Within r2SCAN+rVV10, AlInSSe2 in a single α-In2Se3-type layer with bottom-up stacking Se, Al, S, In, Se (reversed form (fourfold metal above) on the polar form's lattice, polar form being the one with its fourfold metal below) (remark: not checked against measurements) is found to have a ΔE_tot w.r.t. the polar polymorph of 366.30 meV per 5-atom cell and an electric potential of the vacuum above relative to the vacuum below of 1.742 V.